Zn₂STe (#156) by PBEsol → a-axis lattice constant 4.036 Å, unit cell dimension c 6.643 Å, crystal density 5.146 g/cc, nearest-neighbor distance averaged over all atoms 2.400 Å, avg. distance from S to its 4 NNs 2.392 Å
Ni₃Fe, (111)-oriented slab, with a thickness of about 8 Å by PBE → net magnetic moment μ 1.19 Bohr magnetons per atom